An aluminum–silicon defect pair (AlZr–SiZr) in m-zirconium(IV) oxide was studied in HSE06 (remark: the host may rearrange around Al_Zr–Si_Zr(+1)), where its total magnetic moment in charge state +1 equals 2 μ_B.

Within HSE06, iron replacing zinc (FeZn) in CdZn4Se5 (I-4m2) (4e site (0, 0, 0.39)) is found to have a (+1/0) donor level above the valence band of 0.29 eV and a (+1/0) donor level below the conduction band of 1.82 eV.

Within HSE06, a cadmium vacancy defect (VCd) in Hg2Cd2ZnTe5 (I-4m2) (remark: further charges may be stable) is found to have a (+2/0) transition level above the valence band of 0.05 eV, a (+2/0) transition level below the conduction band of 0.82 eV, a (0/-2) transition level above the valence band of 0.29 eV and a (0/-2) transition level below the conduction band of 0.59 eV.

Within r2SCAN, O on P's site next to Sn on In's site in zinc-blende InP (F-43m) is found to have a minimum computed energy of the pair at 4.9 Å relative to the pair at its shortest separation (total charge +2) of -0.36 eV.

Holmium replacing calcium (HoCa) in CaPdP2O7 (Imma) was studied in r²SCAN with HSE06 band edges, where its number of unpaired non-4f electrons (q = +1) equals 0.00 and its number of unpaired non-4f electrons (q = 0) equals 1.

Within r²SCAN+rVV10 with HSE06 band edges, an antimony vacancy defect (VSb) in B3 aluminium antimonide (remark: further charges may be stable) is found to have a spectral width of the emission at T = 300 K (e⁻ capture, initial q = 0) of 0.34 eV.

A randomly substituted solid solution of GexMg1−xSe (x = 0.938) (Pnma) was studied in HSE06, where its calculated electronic band gap equals 1.46 eV.

Within HSE06, a (100)-oriented La2ZrS5 surface (Pnma) (S-terminated, with S and 2 La beneath, from the bulk band edges) is found to have a valence band maximum below the vacuum level of 5.01 eV.

The (20-21) surface of MgCo6P4 (P-6m2) (ending in CoP over Co) was studied in r2SCAN, where its WF equals 4.59 eV.

Within r2SCAN, a (111)-oriented Th6Mn23-type Zr6Fe23 surface (Fe-terminated, with 3 Fe beneath) is found to have a WF of 4.00 eV.

Within r2SCAN, a silicon vacancy defect (VSi) in ZrSiO4 (zirconium(IV) silicate) (I41/amd) (remark: v_Si(0) can rearrange into a lower defect; the host may rearrange around v_Si(0); the host may rearrange around v_Si(-1); v_Si can rearrange into a lower defect) is found to have a (0/-1) acceptor level above the valence band of 1.46 eV.

Within HSE06, arsenic replacing selenium (AsSe) in rock-salt barium monoselenide is found to have a (+3/+1) transition level above the valence band of 0.47 eV, a (+3/+1) transition level below the conduction band of 2.34 eV, a (+1/0) donor level above the valence band of 0.55 eV, a (+1/0) donor level below the conduction band of 2.25 eV, a (0/-1) acceptor level above the valence band of 1.40 eV and a (0/-1) acceptor level below the conduction band of 1.41 eV.

Within HSE06, a (310)-oriented GeVO4 surface (I41md) (terminated by 2 O, with 2 O, GeV and 2 O beneath, from the bulk band edges) is found to have a valence band maximum below the vacuum level of 8.21 eV.

Within r2SCAN, a self-trapped hole in Li8PbO6 (R-3) is found to have a self-trapping energy EST of 0.64 eV, a height of the level above the top of the valence band of 1.79 eV, an energy cost of the lattice distortion of 1.15 eV and a barrier height for site-to-site hopping of 0.16 eV.

Within r²SCAN with HSE06 band edges, As on O's site in tetragonal BaTiO3 (P4mm) (site 1b at 0.5 0.5 0.04) (remark: further charges may be stable; By its imaginary polar vibration the perfect crystal would distort at 0 K, and these numbers are for the undistorted form) is found to have a ZPL energy for hole capture by the -1 charge state of 2.35 eV, a relaxation energy for hole capture in charge state -1 of 0.68 eV, an avg. phonon energy (h⁺ capture at q = -1) of 61 meV, a Huang–Rhys factor (lower bound) for hole capture in the -1 charge state of 11.3, a classical hole capture barrier (q = -1) of 1.01 eV and a free-to-bound emission peak (radiative hole capture, initial q = -1) of 1.66 eV.

Within r²SCAN+rVV10, a (10-11)-oriented CdInSbS surface (R3m) (Cd-terminated, with Sb beneath and, on the other side, S-terminated, with In beneath) is found to have a mean E_surf of 0.62 J m⁻² and a mean tensile surface stress τ (in-plane average) of -0.4 N/m.